r2SCAN ΔSCF on r2SCAN+rVV10 geometries run on a-SiO2 (4.1 OH/nm²), surface O atom (bonded to Si, and to Zr of the adsorbate; 0.5 Å below the adsorbate-free surface's top heavy atom; one of 2 alike) beside the adsorbed product of the step O-H* + O-ZrCl3* → (O)2ZrCl2* + HCl (earlier: ZrCl4 binds at O-H and loses Cl as HCl), surface coverage 0.69 nm⁻² (remark: its lab check passed, but had no case like this; one small patch, and a learned potential made the glass; the surface is metastable, as it has a lower form; the product may have lower forms) finished: O 1s core-electron binding energy (CEBE) from the adsorbate-free substrate's vacuum level on a scale anchored to one measured line = 537.52 eV, ΔBE(O 1s) vs. the substrate peak = -0.69 eV, ΔBE_initial(O 1s) vs. substrate peak = -0.13 eV, final-state term of ΔE_B(O 1s) relative to the substrate peak = -0.56 eV
HSE06 ΔSCF on r2SCAN+rVV10 geometries run on bare a-Al2O3, surface O atom (bonded to 2 Al, and to Ti of the adsorbate; 0.1 Å above the adsorbate-free surface's top heavy atom; one of 2 alike) beside reacted TiCl4 (split into Cl3Ti (on Al and O) and Cl (on Al)), surface coverage 0.90 nm⁻² (remark: its lab check passed, but had no case like this; one small patch, and a learned potential made the glass; other products may be lower) finished: O 1s core-electron binding energy (CEBE) from the adsorbate-free substrate's vacuum level on a scale anchored to one measured line = 537.22 eV, ΔBE(O 1s) vs. the substrate peak = 0.39 eV
PBEsol ΔSCF on r2SCAN+rVV10 geometries run on HfO2(-111) (monoclinic, hydroxylated, 2.3 terminal OH nm⁻² + 2.3 bridging OH nm⁻²), O atom (bonded to C) of intact adsorbed tricarbonyl(2,3-dimethylbutadiene)ruthenium, surface coverage 0.76 nm⁻² (remark: its lab check passed, but had no case like this) finished: O 1s core-electron binding energy (CEBE) from the adsorbate-free substrate's vacuum level on a scale anchored to one measured line = 539.24 eV, ΔBE(O 1s) vs. the substrate peak = 3.89 eV